DFT results

a-InGaZnO4 (6.9 OH/nm²), reaction OH* + N2H4 → NHNH2* + H2O (surface group's replacement), 1.16 nm² supercell; r²SCAN+rVV10 (remark: one patch of a glass that a learned potential made); product bond length r(Ga–N) for the newly formed bond 1.88 angstrom
wurtzite AlN with Zn on 16.7% of the cation sites and Si on 16.7% of the cation sites, (0001) film at +3% biaxial strain, one quasi-random Al32Zn8Si8N48 cell; r²SCAN+rVV10 (remark: the same calculation in HSE06 missed its lab check); calculated band gap (counting any defect levels) 2.93 eV
an isolated pair of neutral Ru and Pb atoms, lowest electronic state found, relative to the separate atoms; scalar-relativistic ωB97M-V (remark: not checked against measurements); potential energy of interaction with the atoms 0.9 Å apart 473.0 eV; potential energy of interaction with the atoms 1 Å apart 300.4 eV
reaction MoH2Cp2* + H* → MoH2(Cp)* + CpH* on Mo(110); r²SCAN+rVV10//rev-vdW-DF2 (remark: this method puts whole depositions too far uphill); surface reaction energy ΔE, each adsorbate in its own cell -1.40 eV
am-Ga2O3, Ga atom (neighbours O at 1.82, 1.89 and 1.92 Å; nearest metal Ga at 3.02 Å; 1.72 Å from the defect) with the most spin in its sphere at an O vacancy (charge +1; the missing O was bonded to 3 Ga; nearest metals Ga at 1.7 Å, Ga at 2.0 Å, Ga at 2.3 Å, Ga at 3.1 Å and Ga at 3.2 Å); HSE06 on r²SCAN geometries (remark: a learned potential made the glass; this form is never the stable one in HSE06); s-like net spin within the atom's PAW radius 0.165 electrons; p component of the local spin magnetization in the PAW sphere 0.127 electrons; d spin density integrated over the atom's PAW sphere 0.003 electrons
the gas-phase reaction Mn(EtCp)2 + HF → Mn(EtCp)F + EtCpH; ωB97M-V//PBE0-D3(BJ) (remark: not checked against measurements; a ground state's spin is unsure; the products need a change of spin; the barrier from the reactants' complex may be much higher); single-step enthalpy of the transition state relative to separated reactants at 298 K 118.2 kJ mol⁻¹; GTS − ΣG(separated reactants) at 298 K and 1 bar, one step 156 kJ mol⁻¹; GTS − ΣG(separated reactants) at 500 K and 1 bar, one step 183 kJ mol⁻¹; GTS − ΣG(separated reactants) at 700 K and 1 bar, one step 211 kJ mol⁻¹
t-phase ZrO2 (P42/nmc) doped with 3.12% Y (cation-site basis) and 1.56% F (anion-site basis), unstressed, disorder represented by a single Zr31YO63F quasirandom cell; HSE06 on r²SCAN+rVV10 geometries (remark: the same calculation in r2SCAN+rVV10 missed its lab check); total energy relative to the ferroelectric orthorhombic phase (Pca21) 33.3 meV per formula unit
a-HfO2 (6.7 OH/nm²), reaction HfCl4 → HfCl3* + Cl* at a full inhibitor layer of HCOOH (bound by HCOOH + OH* → CHO2* + H2O; 6.7 per nm²), less one molecule per cell,, 1.19 nm² supercell; r²SCAN+rVV10 (remark: not checked against measurements; one patch of a glass that a learned potential made; other bonds change too); reaction energy to the adsorbed products, relative to the separated reactants -1.81 eV
GeO2 in non-crystalline form, reaction Ge-O + H2 → Ge-H + H-O of one molecule with one Ge-O bond, at one 1.77 Å bond selected for low transition-state and product energies, attacked Ge coordinated by 4 O, leaving O by 2 Ge, Ge–O–Ge angle 114°; rev-vdW-DF2 on r²SCAN+rVV10 geometries (remark: not checked against measurements; a learned potential made the glass); initial-state energy (molecule next to the bond) referenced to the free gas and the bare glass 0.21 eV
wurtzite AlN with Zn on 25% of the cation sites and Mo on 8.33% of the cation sites, stress-free, one quasi-random Al32Zn12Mo4N48 cell; hybrid DFT (HSE06) (remark: the same calculation in r2SCAN+rVV10 missed its lab check); high-frequency dielectric constant perpendicular to the c axis 5.20; electronic dielectric constant along [0001] 5.42
gas-phase dissociative electron attachment e⁻ + SiMe(CF3) → Si(CF3) + CH3⁻; CCSD(T)//ωB97X-D3(BJ) (remark: not checked against measurements); thermodynamic threshold (T = 0 K) 3.21 eV
dehydrated amorphous SiO2 surface exposing strained silicon atoms and bearing 1.4 free OH groups per square nanometer, C atom (in C11H13Hf; bonded to 3 H and Hf) of reacted HfCp2Me2 (split into C11H13Hf (on O) and CH3 (on Si)), surface concentration Γ = 0.69 nm⁻²; HSE06 ΔSCF on r²SCAN+rVV10 geometries (remark: not checked against measurements; one small patch, and a learned potential made the glass; the surface is metastable, as it has a lower form; other products may be lower); core-level C 1s binding-energy shift (relative to C bonded to 3 H and Hf in gaseous HfCp2Me2) 0.17 eV
the aqueous cleavage of the Ti-N bond of Ti(OH)3-NHTi(OH)3 (a cluster model of the oxidised surface of a nitride of Ti) by acetic acid, 3 further explicit waters, etchant at 1 mol/L, a path on which the metal first binds the new group; ωB97M-V/SMD//B3LYP-D4 (remark: this method missed its lab check; includes the metal's uptake of water; the metal may hold too few waters; forms with a further bridge, which can be much lower, were left out); electronic energy of the reactant complex relative to the isolated reactants -92.6 kJ mol⁻¹; electronic energy of the first saddle point (Ti–O bond formation) measured from the separated reactants -60.8 kJ mol⁻¹; electronic energy of the intermediate (bond intact, new non-water ligand on the metal) relative to separated reactants -100.9 kJ mol⁻¹; electronic energy of the second transition state (Ti–N bond breaking) with respect to the isolated reactants -62.9 kJ mol⁻¹; ΔE_elec of the product complex vs. separated reactants -145.8 kJ mol⁻¹
the reaction Al(CH3CH(CH2)CH3)2* → Al(CH3CH(CH2)CH3)* + CH3CH(CH2)CH3* on Al-terminated Al3Ta(110); rev-vdW-DF2 (remark: this method missed its lab check; only an estimate, as no saddle converged); forward activation barrier from the adsorbed reactant 0.22 eV
O-covered Cu(110) at a coverage of 8.4 O atoms/nm², starting from the clean surface, reaction H2O(g) → O(surface) + H2(g), 0.72 nm² surface cell; RPBE//r²SCAN+rVV10 (remark: r2SCAN+rVV10 missed its lab check; a rebuilt layer, which a real surface needn't reach); mean reaction energy between zero coverage and this coverage 0.98 eV
GaAs (F-43m) with Si on 3.12% of the Ga sites (6.9×10²⁰ cm⁻³), periodic array of neutral dopants, at the undoped r2SCAN lattice, no spin-orbit coupling; HSE06 on r²SCAN geometries (remark: not checked against measurements); penetration of the Fermi level into the rigid conduction band of the undoped host filled with as many electrons 0.740 eV; density of states at the Fermi energy for a rigid-band model of the pristine host with equal electron density 4.4e+21 per eV per cm³
klockmannite CuSe (P63/mmc), r2SCAN structure; hybrid DFT (HSE06); average Fermi velocity 6.39 ×10⁵ m/s
gas-phase ion-pair formation e⁻ + ZnH(iPr) → ZnH⁻ + iPr⁺ + e⁻; B2GP-PLYP-D3(BJ)//ωB97X-D3(BJ) (remark: not checked against measurements); thermodynamic threshold (T = 0 K) 9.24 eV
Si(100)-(2×1), with one H on each dimer atom, then modified (added HCl: 1.7 per nm²), recoil ejection of Cl from the surface, kick along the outward normal to the Cl atom, which has 1 Cl-Si bond to the surface and is outermost, 1.18 nm² cell at 0 K, one trajectory after a recoil of 4.899 eV; r²SCAN molecular dynamics; local moment μ_Cl (within atomic spheres, t = 10.28 fs) 0.00 Bohr magnetons; local moment μ_Cl (within atomic spheres, t = 22.79 fs) 0.00 Bohr magnetons; local moment μ_Cl (within atomic spheres, t = 38.19 fs) 0.00 Bohr magnetons; local moment μ_Cl (within atomic spheres, t = 55.79 fs) 0.36 Bohr magnetons; local moment μ_Cl (within atomic spheres, t = 79.99 fs) 0.46 Bohr magnetons; local moment μ_Cl (within atomic spheres, t = 108.59 fs) 0.47 Bohr magnetons
a-Ga-Zn-O (cation ratio Ga:Zn = 1:5), Zn atom (bonded to 4 O; 3.79 Å from the defect) at an O vacancy holding one H (charge -1; as H on metal; the missing O was bonded to 1 Ga and 2 Zn; nearest metals Zn at 1.8 Å, Zn at 2.1 Å, Zn at 2.7 Å, Zn at 2.7 Å and Ga at 2.9 Å); DFT (r2SCAN) (remark: not checked against measurements; a learned potential made the glass; metals trap two of the electrons, and in HSE06 such forms are almost never as stable as charge +1; without the cell's charged background, about 0.2 eV higher per unit of positive charge; with the core hole its sign may differ); initial-state Zn 1s core-level shift (CLS) from the mean Zn binding energy in the defect-free film -0.67 eV; initial-state chemical shift of the Zn 1s XPS binding energy from the same atom's defect-free value 0.04 eV
a-InGaZnO (In:Ga:Zn = 1:3:6), random atom, defect-free; HSE06 ΔSCF on r²SCAN geometries (remark: not checked against measurements; a learned potential made the glass); shift in O 1s core-electron binding energy (ΔCEBE) from the O average of the film without defects, maximum of 32 sites 0.82 eV; site-to-site variation (1σ) in the O 1s core-level shift across 32 sites 0.44 eV; O 1s core-level binding energy shift relative to the O average in the defect-free film, averaged over the 4 sites bonded to 2 Ga and 1 Zn 0.39 eV; O 1s core-level binding energy shift relative to the O average in the defect-free film, averaged over the 3 sites bonded to 1 Ga and 2 Zn -0.18 eV; O 1s core-level binding energy shift relative to the O average in the defect-free film, averaged over the 5 sites bonded to 1 Ga and 3 Zn 0.06 eV; O 1s ⟨ΔEb⟩ over the 6 sites with bonds to 1 In, 1 Ga and 2 Zn (zero at the mean O binding energy of the film without defects) 0.05 eV
clean C54-TiSi2(001) with adsorbed SF4, coverage 0.64 per nm², reacted: split into S (on Si and Ti), 3 × F (on Ti) and F (on Si and Ti), 4 S-F bonds opened; r²SCAN+rVV10 (remark: the thin slab distorts; the surface is metastable, as it has a lower form); change in nonlocal dispersion energy on adsorption -0.29 eV
amorphous Al2O3 with 7.2 OH per nm², reaction BuNH2 → C4H10N* + H* (by N-H scission; BuNH2 = butylamine), 1.11 nm² cell, gas at 10 Pa; transition-state theory on rev-vdW-DF2//r²SCAN+rVV10 (remark: this method missed its lab check on sticking probabilities; one patch of a glass that a learned potential made; the product can fall back, so it assumes a further step that takes 1 s; the slab has a lower form; with estimated vibrations); base-10 logarithm of the per-site net rate in s⁻¹ at 150 °C, assuming no competing reactions -13.8; base-10 logarithm of the per-site net rate in s⁻¹ at 250 °C, assuming no competing reactions -11.5; base-10 logarithm of the per-site net rate in s⁻¹ at 350 °C, assuming no competing reactions -11.7; base-10 logarithm of the per-site net rate in s⁻¹ at 450 °C, assuming no competing reactions -12.1
pair of neutral Mn and Ba atoms in vacuum, lowest electronic state found, unrestricted calculation; scalar-relativistic r²SCAN; number of unpaired electrons (nα − nβ) at r = 0.8 Å 1; number of unpaired electrons (nα − nβ) at r = 0.9 Å 1; number of unpaired electrons (nα − nβ) at r = 1 Å 1; number of unpaired electrons (nα − nβ) at r = 1.1 Å 1; number of unpaired electrons (nα − nβ) at r = 1.2 Å 1; number of unpaired electrons (nα − nβ) at r = 1.3 Å 1